DFT results

| formula | space group | case | method | result | experimental value |
|---|---|---|---|---|---|
| Sb₂AlNAs₂ | I-4m2 | on the lattice of In2AlNAs2 | r2SCAN meta-GGA | density of states within about 0.2 eV of the Fermi level 0.330 states/eV per atom | - |
| zinc-blende AlAs | F-43m | at 2 GPa | GW (G0W0@PBE) | calculated smallest direct gap 3.220 eV | AlAs (zincblende, F-43m) at ambient pressure: smallest direct gap 3.14 eV (300 K, transmission) |